Pb4CdTe3Se2 [#12] by LDA (remark: doubtful: the cell and its end members may not have kept one structure) → excess enthalpy over a mechanical mixture of I4/m Pb4CdTe5 and I4/m Pb4CdSe5 18.43 meV/atom
Pb4CdTe2Se3 [Cm] by B1WC (remark: doubtful: it includes the strain energy of another functional's geometry) → excess enthalpy over a mechanical mixture of I4/m Pb4CdTe5 and I4/m Pb4CdSe5 20.54 meV/atom
Pb4CdTeSe4 [#87] by B1WC (remark: doubtful: it includes the strain energy of another functional's geometry) → excess enthalpy over a mechanical mixture of I4/m Pb4CdTe5 and I4/m Pb4CdSe5 12.76 meV/atom